DFT results

Ga5AlN6 [R3] by MACE-MPA-0+D3(BJ) (machine-learned potential) => atomic volume 11.3 A^3/atom